binary-encounter-Bethe (BEB) theory on Hartree-Fock orbitals with an ωB97M-V threshold run on gaseous GaMe2(NMe3), name: dimethyl(trimethylamine)gallium (remark: this method missed its lab check) finished: peak total electron-impact ionization cross section = 19.9 Å²
binary-encounter-Bethe (BEB) theory on G0W0 levels//ωB97X-D3(BJ) run on gaseous AlMe3(AsH3), name: (arsine)trimethylaluminium (remark: this method missed its lab check) finished: peak total electron-impact ionization cross section = 19.0 Å²
binary-encounter-Bethe (BEB) theory on G0W0 levels//ωB97X-D3(BJ) run on gaseous CrO2I2, name: diiododioxochromium (remark: not checked against measurements) finished: peak total electron-impact ionization cross section = 16.3 Å², electron energy at the peak of the ionization cross section = 68 eV
binary-encounter-Bethe (BEB) theory on G0W0 levels//ωB97X-D3(BJ) run on gaseous SiCl4(PMe3), name: tetrachloro(trimethylphosphine)silicon (remark: this method missed its lab check) finished: peak total electron-impact ionization cross section = 30.2 Å²
binary-encounter-Bethe (BEB) theory on G0W0 levels//ωB97X-D3(BJ) run on gaseous In(NMe2)2, name: bis(dimethylamido)indium (remark: this method missed its lab check) finished: peak total electron-impact ionization cross section = 22.8 Å²
binary-encounter-Bethe (BEB) theory on G0W0 levels//ωB97X-D3(BJ) run on gaseous SnF4(NHMe2), name: (dimethylamine)tetrafluorotin (remark: this method missed its lab check) finished: peak total electron-impact ionization cross section = 15.4 Å²
binary-encounter-Bethe (BEB) theory on G0W0 levels//ωB97X-D3(BJ) run on gaseous MgO, name: magnesium monoxide (remark: this method missed its lab check; spin-contaminated) finished: peak total electron-impact ionization cross section = 4.85 Å²
binary-encounter-Bethe (BEB) theory on Hartree-Fock orbitals with an ωB97M-V threshold run on gaseous GeHI2, name: diiodogermyl radical (remark: this method missed its lab check) finished: peak total electron-impact ionization cross section = 14.3 Å²
binary-encounter-Bethe (BEB) theory on G0W0 levels//ωB97X-D3(BJ) run on gaseous InOBr, name: bromooxoindium (remark: this method missed its lab check) finished: peak total electron-impact ionization cross section = 10.1 Å²
binary-encounter-Bethe (BEB) theory on G0W0 levels//ωB97X-D3(BJ) run on gaseous IrF6, name: iridium hexafluoride (remark: not checked against measurements) finished: peak total electron-impact ionization cross section = 11.6 Å², electron energy at the peak of the ionization cross section = 117 eV
binary-encounter-Bethe (BEB) theory on Hartree-Fock orbitals with an ωB97M-V threshold run on gaseous SiH3(NHtBu), name: (tert-butylamino)silane (remark: this method missed its lab check) finished: peak total electron-impact ionization cross section = 16.8 Å²
binary-encounter-Bethe (BEB) theory on G0W0 levels//ωB97X-D3(BJ) run on gaseous Ti(tBu)Cl3, name: (tert-butyl)trichlorotitanium (remark: not checked against measurements) finished: peak total electron-impact ionization cross section = 25.3 Å², electron energy at the peak of the ionization cross section = 72 eV